Task: estimate the r2SCAN+rVV10 result for the etch step *TaOCl + *Cl → TaOCl2(g) (the Ta is an adatom, and takes Cl from the terrace) on Ta(110) with 0.8 Cl/nm² on the terrace (A = 1.23 nm² per surface cell) (remark: not checked against measurements; a higher saddle may lie on the way).
Answer: activation barrier 0.84 eV and reverse barrier (from the adsorbed products) 0.24 eV

Task: estimate the RPBE on r2SCAN geometries result for In impurity in Pd₂Si (palladium silicide) (P-62m) (element-rich limits at μi = μi(pure element) or where a vacancy formation energy reaches zero, other compounds neglected) (remark: not checked against measurements).
Answer: equilibrium activation energy of diffusion as an interstitial, from its most stable site (Pd-rich) 4.47 eV and equilibrium activation energy of diffusion as an interstitial, from its most stable site (Si-rich) 2.81 eV

Task: estimate the r2SCAN result for Zn substituting for Al at the Σ5 (310)[001] symmetric tilt grain boundary in L12 Al3Sc (0.95 solute atoms per nm²) (remark: not checked against measurements).
Answer: segregation energy from the same sort of site in bulk Al3Sc (negative if bound) (most stable site) -0.27 eV

Q: What does r2SCAN give for an O atom (bonded to 3 Ga; 1.75 Å from the defect) at interstitial H (charge +1; as a hydroxyl; nearest metals Ga at 2.4 Å, In at 2.6 Å, Ga at 2.7 Å, Ga at 3.1 Å and Ga at 3.2 Å) in amorphous In-Ga-Zn oxide (In:Ga:Zn = 3:2:1) (remark: not checked against measurements; a learned potential made the glass; includes a lasting rearrangement of the glass; without the cell's charged background, about 0.2 eV higher per unit of positive charge; with the core hole its sign may differ)?
A: The initial-state O 1s binding-energy shift (relative to its element's mean in the defect-free film) is 0.69 eV and the initial-state O 1s binding-energy shift (relative to the same atom without the defect) is 0.26 eV.

Q: What does r2SCAN give for Mn hopping between interstitial positions in AlTi₂N (P6₃/mmc) (remark: not checked against measurements)?
A: The migration barrier (within the (001) plane) is 0.19 eV and the solution energy at the highest saddle (against bulk Mn) is 2.63 eV.

Q: What does r2SCAN give for an O atom (bonded to 3 Ga; 2.58 Å from the defect) at an O vacancy holding one H (charge +1; as H on metal; the missing O was bonded to 4 Ga; nearest metals Ga at 1.9 Å, Ga at 2.1 Å, Ga at 2.5 Å, Ga at 2.7 Å and Ga at 3.0 Å) in amorphous indium gallium oxide with an atomic In:Ga ratio of 1:5 (remark: not checked against measurements; a learned potential made the glass; the structure isn't a minimum in HSE06; includes a lasting rearrangement of the glass; without the cell's charged background, about 0.2 eV higher per unit of positive charge; with the core hole its sign may differ)?
A: The initial-state O 1s binding-energy shift (relative to its element's mean in the defect-free film) is 0.52 eV and the initial-state O 1s binding-energy shift (relative to the same atom without the defect) is 0.18 eV.

Task: estimate the ωB97M-V//r2SCAN+rVV10 result for the reaction Zr* + 4 F* + 2 Hacnac(g) → ZrF2(acnac)2(g) + 2 HF(g) (acnac = 4-iminopent-2-en-2-olate) at the added Zr atom (originally bonded to 6 F) on β-phase ZrF₄(100) with a single added ZrF₄ unit (A = 1.54 nm² per surface cell) (remark: r2SCAN+rVV10 missed its lab check on which materials etch).
Answer: overall reaction energy per atom removed 1.85 eV

Task: estimate the RPBE result for S bound to a monovacancy in Ni (nickel) (Fm-3m) (FM, S–Ni CN = 12, incl. E_f(vacancy), μ_S from H₂S less the released H₂) (remark: not checked against measurements).
Answer: solution energy (without zero-point energy) 0.93 eV and solution energy (with zero-point energy) 0.82 eV

Task: estimate the TASK result for hydrogen interstitial close to the amorphous HfO₂/amorphous SiO₂ interface (amorphous HfO₂ layer, 4.0 Å away from interface 1, bonded to 1 oxygen when the charge is +2 and to 3 hafnium when it is -1) (remark: one site in one model; one charge is only metastable; the glass itself may hold the carrier; not converged with the cell's size; the same calculation in HSE06 missed its lab check).
Answer: transition level above valence band of amorphous HfO2 (+2/+1) -0.70 eV

Q: What does r2SCAN+rVV10//rev-vdW-DF2 give for the surface reaction HI_ad → H_ad + I_ad on Ir(111) in the presence of 13.6 preadsorbed F per nm² (lateral cell area: 1.03 nm²) (remark: the same calculation in rev-vdW-DF2 missed its lab check on clean surfaces' barriers; an adsorbed state may be short-lived)?
A: The activation barrier from the adsorbed reactant is 0.31 eV.

Q: What does harmonic transition-state theory on rev-vdW-DF2 give for Co(CO)₃(NO)* ⟶ Co(CO)₂(NO)* + CO* on Co/Si-terminated CoSi(100) with an I areal density of 4.3 atoms per nm² (lateral cell area: 1.17 nm²) (remark: this method missed its lab check on clean surfaces' barriers; the surface itself rearranges; an adsorbed state may be short-lived; the barrier may be far too high, as the top wasn't joined to the reactant; no saddle, as the path falls straight to the products; may be too fast, as any rise to the separated fragments isn't counted)?
A: The log10 of the forward rate constant in s⁻¹ (200 °C) is 5.2, the log10 of the forward rate constant in s⁻¹ (300 °C) is 6.5 and the log10 of the forward rate constant in s⁻¹ (400 °C) is 7.4.

Task: estimate the HSE06 result for N on O's site in monoclinic ZrO2 (P21/c) (on the O site with 3 Zr neighbours at a mean 2.09 Å, net spin 1 μB at charge +2 and 0 μB at charge +1, in a metastable form at charge +1) (remark: it has rearranged away from the named sites; one charge is never the lowest (negative U); the host also self-traps holes; from an extrapolated curve; such barriers missed their lab check, and real ones can be far lower).
Answer: classical capture barrier from the configuration-coordinate curves (hole capture at charge +1) 0.03 eV

Q: What does r2SCAN+rVV10 give for a (0001) slab in vacuum with 6 cation layers cleaved from bulk wurtzite ZnO (space group P6_3mc) (cell: 2×2, cell area: 36 Å², adsorbates per cell: 4 × (F⁻ on positive face + H⁺ on negative face)) (remark: not checked against measurements; the relaxation didn't fully converge; without spin, though a triplet is lower in r2SCAN+rVV10)?
A: The mean bond length in cation layer 1 (counted from the polarization's positive face) is 2.097 Å, the mean bond length in cation layer 2 (counted from the polarization's positive face) is 1.964 Å, the mean bond length in cation layer 3 (counted from the polarization's positive face) is 1.970 Å, the mean bond length in cation layer 4 (counted from the polarization's positive face) is 1.971 Å, the mean bond length in cation layer 5 (counted from the polarization's positive face) is 1.972 Å and the mean bond length in cation layer 6 (counted from the polarization's positive face) is 2.014 Å.

Q: What does optB88-vdW//rev-vdW-DF2 give for the reaction CH3C* → CH3* + C* on Al/Cu-terminated η2-CuAl(001) (axes b < c < a) (remark: not checked against measurements)?
A: The reaction energy (each species adsorbed separately) is 0.13 eV.

Task: estimate the binary-encounter-Bethe (BEB) theory on G0W0 levels//ωB97X-D3(BJ) result for gaseous AlMe2(Me-amd) (name: (N,N'-dimethylacetamidinato)dimethylaluminium) (remark: not checked against measurements).
Answer: total electron-impact ionization cross section at 70 eV 25.5 Å², total electron-impact ionization cross section at 100 eV 24.6 Å², total electron-impact ionization cross section at 200 eV 19.2 Å², total electron-impact ionization cross section at 500 eV 11.1 Å² and total electron-impact ionization cross section at 1000 eV 6.72 Å²

Q: What does r2SCAN with HSE06 band edges give for Mn in an interstitial position in ordered Mg₀.₁₂₅Zn₀.₈₇₅Se (F-43m) (alloy with ordered site occupancies, growth conditions best suited to forming the defect, μ_Mn − μ_Mn(elemental) = -0.38 eV) (remark: a lower state may be missing; not checked against measurements)?
A: The formation energy with Fermi level at valence band top (charge +2) is -1.22 eV, the formation energy with Fermi level at valence band top (charge +1) is 0.60 eV and the formation energy with Fermi level in mid gap is 1.28 eV.

Task: estimate the r2SCAN-D4//ωB97X-D3(BJ) result for the gas-phase dissociation MnCp(CO)2(N2) → Mn(CO)2(N2) + Cp (remark: not checked against measurements; the double hybrid and the other functionals disagree).
Answer: bond dissociation energy at 0 K 4.41 eV

Q: What does HSE06 ΔSCF on r2SCAN+rVV10 geometries give for a surface Hf atom (bonded to 4 O, and to F of the adsorbate; 0.6 Å below the adsorbate-free surface's top heavy atom) beside reacted MoF6 (split into F4Mo (on Hf and O) and 2 × F (on Hf)) on pristine (001) facet of m-HfO₂ (0.95 nm⁻² coverage) (remark: its lab check passed, but had no case like this; the surface is metastable, as it has a lower form; other products may be lower; less sure for a transition metal in a compound)?
A: The core-level Hf 4f7/2 binding-energy shift (relative to the substrate's own line) is 0.12 eV.

Q: What does r2SCAN give for an O atom (bonded to 2 Ga and 1 Zn; 3.01 Å from the defect) at an O vacancy (charge +2; the missing O was bonded to 2 Ga and 1 Zn; nearest metals Zn at 1.9 Å, Ga at 1.9 Å, Ga at 3.0 Å, Zn at 3.3 Å and Ga at 3.5 Å) in amorphous gallium zinc oxide with an atomic Ga:Zn ratio of 2:1 (remark: not checked against measurements; a learned potential made the glass; without the cell's charged background, about 0.2 eV higher per unit of positive charge; with the core hole its sign may differ)?
A: The initial-state O 1s binding-energy shift (relative to its element's mean in the defect-free film) is -0.27 eV and the initial-state O 1s binding-energy shift (relative to the same atom without the defect) is -0.12 eV.

Task: estimate the r2SCAN+rVV10 result for a single Pb adatom on monolayer h-BN.
Answer: distance to the nearest N atom (at its lowest site) 2.76 Å, height above the clean surface's outermost atom (at its lowest site) 2.91 Å, Bader charge (at its lowest site) 0.03 e and magnitude of its Hirshfeld spin moment (at its lowest site) 1.70 μB

Task: estimate the r2SCAN-D4//ωB97X-D3(BJ) result for the gas-phase ligand exchange MoHCp(CO)3 + SiH2Cl2 → MoCpCl(CO)3 + SiH3Cl (remark: not checked against measurements).
Answer: reaction enthalpy at 298 K 63.3 kJ/mol

Q: What does PBEsol give for Ni in an interstitial position in GaN (gallium nitride) (uncharged) (remark: rough, as an atom is too loosely held to be harmonic)?
A: The on-site force constant of Ni (softest direction) is 7.2 eV/Å², the on-site force constant of Ni (intermediate direction) is 18.4 eV/Å² and the on-site force constant of Ni (stiffest direction) is 21.6 eV/Å².

Task: estimate the HSE06 on r2SCAN geometries result for an extra Fe atom in organosilicate glass (SiCOH) with one methyl group to each Si (charge 0, mean over cells' lowest sites) (remark: not checked against measurements; the glass is a bond-switching model).
Answer: solution energy (against a free Fe atom) -0.81 eV

Task: estimate the r2SCAN-D4//ωB97X-D3(BJ) result for the gas-phase dissociative ionization e⁻ + SeH(NHtBu) → Se(NHtBu) + H⁺ + 2 e⁻ (remark: not checked against measurements).
Answer: thermochemical threshold energy at 0 K 16.24 eV

Task: estimate the r2SCAN+rVV10 result for the reaction Si-Si + CH3OH → Si-OCH3 + H-Si of one molecule with one Si-Si bond in hydrogenated a-SiC containing 42 atom % H (Si₄₀C₄₄H₆₀ supercell) (at one 2.4 Å bond picked for a low transition state and for a low product, with the attacked Si bonded to 3 C and 1 Si, and the leaving Si to 3 C and 1 Si at angles of 96°, 101° and 118° to the bond, in the product) (remark: the glass is a bond-switching model).
Answer: Bader charge of the attacked Si 2.92 e, Bader charge of the leaving Si 2.73 e, Bader charge of the molecule's O -1.40 e and Bader charge of the transferred H -0.69 e

Q: What does harmonic transition-state theory on rev-vdW-DF2 give for the decomposition of chemisorbed or physisorbed CHCHCCHC to surface-bound CHCHCCC and H on Co/Si-terminated CoSi₂(110) (remark: this method missed its lab check on barriers)?
A: The log10 of the forward rate constant in s⁻¹ (200 °C) is 2.9, the log10 of the forward rate constant in s⁻¹ (300 °C) is 4.8, the log10 of the forward rate constant in s⁻¹ (400 °C) is 6.0 and the log10 of the backward rate constant in s⁻¹ (300 °C, per site at unit coverages) is 8.2.

Task: estimate the TASK on r2SCAN geometries result for Li-doped CdTe (F-43m, 2.3×10²⁰ cm⁻³, 1.56% of Cd sites substituted) (ordered neutral dopants, r2SCAN+rVV10 lattice parameters of the pristine host, spin-orbit coupling neglected) (remark: not checked against measurements).
Answer: number of free holes per dopant 1

Task: estimate the PBEsol result for the band of the wag of AsH2 bonded to Si (one mode per cell) at the reacting site after the step AsH3(g) → AsH2* + H* (at an adatom and the nearest rest atom (bare Si and bare Si)) on clean Si(111)-2×2 with adatoms (1.5 nm² cell) (remark: not checked against measurements; the product may have lower forms; rough, from few k-points).
Answer: infrared intensity (per cell, summed over both in-plane directions) 24 km/mol

Q: What does RPBE give for a single antimony adatom at an A-type step, with its square microfacet, on Rh(111) (remark: not checked against measurements)?
A: The adsorption energy at the step's foot, from the free atom (negative if bound) is -4.808 eV.

Task: estimate the DD-RSH-CAM result for Ca on Ga's site in zinc-blende GaSb (F-43m) (remark: this method missed its lab check).
Answer: highest stable charge 0.00 e and lowest stable charge -1 e

Q: What does r2SCAN-D4/SMD//B3LYP-D4 give for the aqueous cleavage of the Ge-Ge bond of Ge(OGeH3)2(GeH3)-GeH3 (a cluster model of germanium under its native oxide) by HF (associative pathway, 3 additional explicit waters, etchant concentration 1 mol/L) (remark: this method missed its lab check; the change with temperature is unreliable; rough, as its top isn't a saddle; ωB97M-V's barriers for Ge and SiGe are far above those from measured etch rates)?
A: The log10 of the Eyring rate per bond in s⁻¹ (80 °C, 1 mol/L of etchant) is -6.7.

Q: What does r2SCAN give for a Zn atom (bonded to 4 O; 3.85 Å from the defect) at interstitial H (charge +1; as a hydroxyl; nearest metals Zn at 2.5 Å, Zn at 2.5 Å, Zn at 2.6 Å, Ga at 3.1 Å and In at 3.6 Å) in amorphous In-Ga-Zn oxide (In:Ga:Zn = 1:3:6) (remark: not checked against measurements; a learned potential made the glass; includes a lasting rearrangement of the glass; without the cell's charged background, about 0.2 eV higher per unit of positive charge; with the core hole its sign may differ)?
A: The initial-state Zn 1s binding-energy shift (relative to its element's mean in the defect-free film) is -0.36 eV and the initial-state Zn 1s binding-energy shift (relative to the same atom without the defect) is 0.06 eV.